First-principles data

crystal; space group; case; functional; remark; result
zinc at the Σ9 (114)[1-10] symmetric tilt grain boundary in fcc copper; -; one solute atom per 1.08 nm²; r²SCAN; not checked against measurements; solute segregation energy at the fracture surface, lowest-energy site of both surfaces, relative to a substitutional site in bulk Cu (negative means attraction to the surface) -0.30 eV
clean Ir(111) surface; -; band of the Ir-C stretch of CH3 bonded to Ir (one mode per cell) at the reacting site before the step Me* + H* → CH4 (earlier: CH4 dissociates at a bond to H), 1.0 nm² cell; GGA-PBEsol; -; mean length of the bonds involved in the stretch 2.107 angstrom
H-covered Ge(110) with one adatom bound to each topmost Ge; -; "etch step (*Ge)(*GeH)GeBr2 → the surface without it + GeBr2(g) (GeBr2 leaving; once the site has reacted with 1 HBr), 1.36 nm² cell"; transition-state theory on rev-vdW-DF2//r2SCAN+rVV10; r2SCAN+rVV10 missed its lab check on barriers; "log (base 10) of the elementary rate constant for barrier crossing, in 1/s, at a temperature of 25 °C 5.5; log (base 10) of the elementary rate constant for barrier crossing, in 1/s, at a temperature of 250 °C 9.2; log (base 10) of the elementary rate constant for barrier crossing, in 1/s, at a temperature of 600 °C 11.2"
bare AlN(000-1)-2×2 surface with Al adatoms; -; "reaction Al(CH3)3(g) → Al(CH3)2* + CH3* (dissociative adsorption; Al(CH3)2 goes to the N rest atom and CH3 to the Al adatom) at an adatom and the nearest rest atom (bare Al and bare N), 1.00 nm² cell"; r2SCAN+rVV10; "not checked against measurements; other bonds change too"; reaction energy from separated reactants to product -5.52 eV
Co(CO)2(ads) → Co(CO)(ads) + CO(ads) on CoAl(110) (Al/Co termination, Al precoverage 13.2 nm⁻²); -; 0.91 nm² cell; optB88-vdW//rev-vdW-DF2; this method puts whole depositions too far uphill; energy change of the surface reaction, each species adsorbed on its own -0.48 eV
hydroxylated wurtzite ZnO(0001), with 5.6 bridging OH per nm²; -; "surface O atom (bonded to Zn, and to Cl of the adsorbate; accepting an H bond from O; 0.7 Å above the adsorbate-free surface's top heavy atom) beside reacted Cl2 (split into Cl (on Zn) and Cl (on O and Zn)), coverage 0.92 per nm²"; r2SCAN ΔSCF on r2SCAN+rVV10 geometries; "its lab check passed, but had no case like this; the slab has an unscreened polarization field; other products may be lower; less sure, as electrons probably drifted into a level that the hole pulls down"; relaxation contribution to the O 1s chemical shift with respect to the substrate peak 0.44 eV
Al/Ru-terminated RuAl(110) with adsorbed RuO3; -; -; r2SCAN+rVV10//rev-vdW-DF2; "the same calculation in rev-vdW-DF2 missed its lab check; some starts fell apart, so it may be short-lived; the slab's lower magnetic state isn't used"; "surface binding energy of the adsorbate, Eb (negative if bound) -5.89 eV; formation energy w.r.t. Ru(s) + H2O(g) + H2(g) 0.82 eV"
the gas-phase abstraction Ti(CH3)2Cp2 + H → Ti(CH2)(CH3)Cp2 + H2; -; -; transition-state theory with Eckart tunneling on ωB97M-V//ωB97X-D3(BJ); not checked against measurements; "log10 k_HPL at 100 °C (k in cm³/molecule/s) -13.7; log10 k_HPL at 200 °C (k in cm³/molecule/s) -13.1; log10 k_HPL at 300 °C (k in cm³/molecule/s) -12.6; log10 k_HPL at 400 °C (k in cm³/molecule/s) -12.3"
β-gallium(III) oxide; -; Re substitutional on Ga, charge +3, spin 1/2, on the Ga site with 6 O at a mean 2.00 Å, about Cs symmetry, nucleus: O with 1 Re at 1.89 Å and 2 Ga at 1.96 Å, 1.89 Å from the atom with the most spin; HSE; -; integrated p spin density inside the atomic PAW sphere -0.019 electrons
O-vacancy–H complex, i.e. one H sitting in V_O, in a-In2O3 (150 atoms per supercell); -; mean over sites; HSE; "a learned potential made the glass; not checked against measurements; only 5 of 12 sites gave a value; in r2SCAN it would probably ionise first at some sites"; lowest saddle-point energy relative to the metal-bound H state for a single hop to a hydroxyl, q = +1 1.10 eV
unsupported 8-cation-layer (101) slab cleaved from ferroelectric o-Hf0.5Zr0.5O2 (Pca21); -; polar axis c, Hf and Zr in alternate planes, with 1 HCl taken up on each face per 37 Å² cell; r2SCAN+rVV10; "the same calculation in HSE06 missed its lab check; it may have no barrier to the lower form; sensitive to the arrangement of H; only metastable; the k-mesh can miss a band edge"; "bulk-referenced ionization potential of the positively polarized surface 7.13 eV; E_vac − E_VBM(bulk) at the negative polar surface 9.06 eV"
monoclinic HfO2; P21/c; Zr on Hf's site next to interstitial Cu, charge +2, spin 1/2, about C1 symmetry, nucleus: Zr with 7 O at 2.04 to 2.26 Å, part of the defect, 3.8 Å from the atom with the most spin; PBEsol on HSE06 geometries; "hardly checked against measurements for such a metal; the isotropic part lacks core polarization"; ⁹¹Zr anisotropic hyperfine coupling constant b (A∥ = a + 2b) -0.96 MHz